DFT results

1. 2H-MoSe₂, Nb dopant on a Mo site (Nb_Mo): DD-RSH-CAM (remark: may be too deep; less sure for a partly filled d or f shell; this method missed its lab check) charge-state transition level (−/0) referenced to the VBM 0.20 eV, charge-state transition level (−/0) under the CBM 1.19 eV
2. sapphire (Al₂O₃), Ge–vacancy complex (Ge_Al–v_Al), charge 0, spin 1, about C1 symmetry, nucleus: O with 3 Al at 1.77 to 1.85 Å, 3.11 Å from the atom with the most spin: PBEsol on HSE06 geometries (remark: the ground state is unsure) ¹⁷O hyperfine coupling (A_xx + A_yy + A_zz)/3 -8.85 MHz, b(¹⁷O) in A∥ = a + 2b -13.4 MHz, eQV_zz/h at the ¹⁷O nucleus -0.41 MHz, ∫(ρ↑ − ρ↓) dV over the atom's Voronoi cell 0.176 electrons
3. reaction Ru(acac)2(CO)2* + O* → Ru(acac)2(CO)* + CO2* on Ru(10-15), acac: acetylacetonate: rev-vdW-DF2 (remark: this method puts whole depositions too far uphill) reaction energy with each species adsorbed separately -1.52 eV
4. amorphous In-Ga-Zn-O (In:Ga:Zn = 2:1:1), Zn atom (bonded to 4 O; 3.21 Å from the defect) at an O vacancy (charge 0; the missing O was bonded to 1 In and 2 Ga; nearest metals In at 1.5 Å, Ga at 1.7 Å, Ga at 2.8 Å, Zn at 3.2 Å and Zn at 3.3 Å): r²SCAN (remark: such values missed their lab check; a learned potential made the glass) ⁶⁷Zn quadrupolar coupling constant C_Q 28.3 MHz, quadrupole asymmetry parameter η 0.34
5. the gas-phase reaction Si(OH)(OtBu)3 → Si(OH)(OtBu)2 + OtBu: ωB97M-V//PBE0-D3(BJ) (remark: not checked against measurements) bond dissociation energy at 298 K (as an enthalpy) 536.2 kJ mol⁻¹, ΔG_r at 298 K and 1 bar 471 kJ mol⁻¹, ΔG_r at 500 K and 1 bar 425 kJ mol⁻¹, ΔG_r at 700 K and 1 bar 379 kJ mol⁻¹
6. single aluminum atom substituted into the rhodium lattice 4.0 Å beneath the (110) face: BEEF-vdW on rescaled rev-vdW-DF2 geometries (remark: the same calculation in rev-vdW-DF2 missed its lab check on pure metals) energy to replace one rhodium atom with aluminum using the elemental solids as reservoirs -1.97 eV
7. reactant complex of the gas-phase abstraction Rh(acac)(cod) + H → Rh(CH3C(O)CHC(CH2)O)(cod) + H2, doublet; acac: acetylacetonate, cod: 1,5-cyclooctadiene: ωB97X-D3(BJ) distance between the C and H atoms whose bond is broken in the reaction 1.10 angstrom, Mayer bond order (MBO) of the C–H bond cleaved during the reaction 0.96, H–H distance (bond formed in the reaction) 4.42 angstrom, Mayer bond index for the H-H bond formed by the reaction 0.00
8. gaseous WH(BH2O)F4: ωB97X-D3(BJ) electric dipole moment 3.02 D